Calculated properties

Calculations on Sn2PbCaTeS3 in C2/m with MACE-MPA-0 (machine-learned potential) yield an E_form of -0.7 eV atom⁻¹.
With PBEsol, we obtain for Cu_Ti in TiS3 in P2_1/m (1 in 8) (remark: doubtful) a net magnetic moment of the simulation cell (spin only) of 0.498 Bohr magnetons and a maximum spin magnetic moment on a single atom of 0.087 Bohr magnetons.
With TM, we obtain for Se_S^0 (site 1 of 4) in ordered CdS0.5Se0.5 in R3m (48-atom cell, from the pure elements) (remark: doubtful: it includes the strain energy of another functional's geometry) a formation enthalpy of 0.1 eV.
With HSE06, we obtain for the (100) face of Zn2NBr in Pna2_1 (15.5 Å film) (remark: doubtful: it includes the strain energy of another functional's geometry) a γ_surf of 0.6 J m-2.
Calculations on the (100) surface of SrRuSn3 in I4mm (4.8 Å film) with TM (remark: doubtful: it includes the strain energy of another functional's geometry) yield a γ_surf of 1.0 J m-2.
With rVV10, we obtain for Sc2SbAsS6 in Pm a harmonic average of the effective mass of holes over crystal directions of 0.750 m₀, an isotropic shear modulus μ (Hill approximation) of 18.41 GPa, a modulus of elasticity (Hill average) of 47.50 GPa, a highest zone-center phonon frequency of the computed cell of 326.4 cm-1, an excess enthalpy over a mechanical mixture of P21/m ScSbS3 and P21/m ScAsS3 of 5.752 meV per atom and a Hill-averaged Poisson ratio of 0.290.
With PBEsol, we obtain for the (11-20) face of In2AgSr in R-3m (9.3 Å film) a near-Fermi-level density of states (DOS, window half-width ≈ 0.2 eV) of 0.557 states/eV per atom.
With PBEsol, we obtain for CuPd4 in Fmmm a near-Fermi-level density of states (DOS, window half-width ≈ 0.4 eV) of 1.419 states/eV per atom, an isotropic shear modulus μ (Hill approximation) of 53.23 GPa, a modulus of elasticity (Hill average) of 146.5 GPa, a Hill-averaged Poisson ratio of 0.376, a longitudinal acoustic velocity (polycrystalline average) of 4.794 km/s and a transverse acoustic velocity v_T in polycrystalline form of 2.137 km/s.
With r²SCAN, we obtain for the (11-20) surface of CoNi5 in P-6m2 (3.7 Å film) a near-Fermi-level density of states (DOS, window half-width ≈ 0.2 eV) of 1.008 states/eV per atom, an electron spin polarization in an energy window around E_F of -70.63 % and a maximum spin magnetic moment on a single atom of 2.181 Bohr magnetons.
With HSE06, we obtain for Sn_Cr in AlB2-type CrB2 (25% Sn) a near-Fermi-level density of states (DOS, window half-width ≈ 0.4 eV) of 0.184 states/eV per atom, an electron spin polarization in an energy window around E_F of -3.50 %, a net magnetic moment of the simulation cell (spin only) of 8.429 Bohr magnetons and a maximum spin magnetic moment on a single atom of 2.913 Bohr magnetons.
Calculations on MoTa3 in Imma with PET-OMAD-S (machine-learned potential) yield an atomic volume of 17 Å³ per atom.
With HSE06, we obtain for a neutral Hf-on-Ta antisite in HfTa2Nb3N6 in P-6m2 (48-atom cell, from the pure elements) (remark: doubtful: it includes the strain energy of another functional's geometry) a formation enthalpy of -0.9 eV.
With HSE06, we obtain for P substituting for S (3-fold site) in CoS2Cl2 in C2/m (1 in 12) a computed largest gap near E_F of 0.991 eV, a computed energy gap between occupied and unoccupied states of 0.991 eV, a net magnetic moment of the simulation cell (spin only) of 1 Bohr magnetons and a maximum spin magnetic moment on a single atom of 0.270 Bohr magnetons.
Calculations on a neutral Sn vacancy in SnGe11 in R3 (48-atom cell, Sn-rich) with PBEsol yield a formation enthalpy of 2.1 eV.
With r2SCAN+SOC, we obtain for the (101) face of RhRuZr4 in P4/mmm (6.2 Å film) a near-Fermi-level density of states (DOS, window half-width ≈ 0.2 eV) of 0.832 states/eV per atom.
Calculations on a neutral S-on-Pb antisite (site 1 of 2) in PbSnSSe in Cm (36-atom cell, from the pure elements) with WC (remark: doubtful: it includes the strain energy of another functional's geometry) yield a formation enthalpy of 2.5 eV.
Calculations on the (100) face of K2HOBr in P2_1/m (6.3 Å film) with HSE06 yield a film thickness t from the outermost nuclear positions of 3.889 Å and a shortest interatomic contact of 0.964 Å.
With PBEsol, we obtain for NbTi in Pm-3m an atomic volume of 17 Å³ per atom.
With PBEsol, we obtain for the (11-20) face of MoW4Nb in P3m1 (9.0 Å film) a γ_surf of 3.3 J m-2.
Calculations on Nb2Ta9 in C2/m with HSE12 yield a computed bandgap energy of 0.0 eV.
With r2SCAN+SOC, we obtain for the (100) face of Rh4Ir5 in I4/mmm (8.1 Å film) a WF of 4.6 eV.
Calculations on Nb2ZrCaO8 in I-4m2 with PBEsol yield a ⟨ε_∞⟩ of 4.457, a long-wavelength index of refraction (isotropic average) of 2.111 and an extraordinary minus ordinary refractive index of 0.196.
With HSE12, we obtain for Hg2AgYb3Ge3 in Amm2 an atomic volume of 23 Å³ per atom.
With HSE06, we obtain for Lu_Y (14-fold site) in In2NiY6 in P-62m (1 in 18) a substitutional energy of 0.0 eV.
Calculations on Ta substituting for Mo in Mg2Mo3O8 in P63mc (1 in 6) with vdW-DF2 (remark: doubtful: it includes the strain energy of another functional's geometry) yield a substitutional energy of -1.7 eV.
Calculations on V_Y^0 (site 2 of 3) in Zn4Y3Sr in P4/mmm (32-atom cell, from the pure elements) with r²SCAN yield a formation enthalpy of 1.9 eV.
With PBEsol, we obtain for N_P^0 in V4CP2N in P-3m1 (32-atom cell, from the pure elements) a formation enthalpy of 1.0 eV.
Calculations on Ni_Ir in Ir2NbTiY in I-4m2 (1 in 10) with BEEF-vdW yield a near-Fermi-level density of states (DOS, window half-width ≈ 0.4 eV) of 0.717 states/eV per atom.
With LDA, we obtain for Co2Sc7S2 in Imm2 (remark: doubtful: it includes the strain energy of another functional's geometry) an E_form of -1.0 eV atom⁻¹.
Calculations on Pd6MoMg in P4/mmm with mTASK yield a near-Fermi-level density of states (DOS, window half-width ≈ 0.4 eV) of 0.482 states/eV per atom.
With PBEsol, we obtain for Co_Pd in CsCl-type CuPd (1 in 16) a near-Fermi-level density of states (DOS, window half-width ≈ 0.4 eV) of 0.914 states/eV per atom, an electron spin polarization in an energy window around E_F of -18.90 %, a net magnetic moment of the simulation cell (spin only) of 2.8 Bohr magnetons and a maximum spin magnetic moment on a single atom of 1.983 Bohr magnetons.
With LDA, we obtain for the (10-10) surface of MnAl5 in P-62m (12.1 Å film) a WF of 3.9 eV.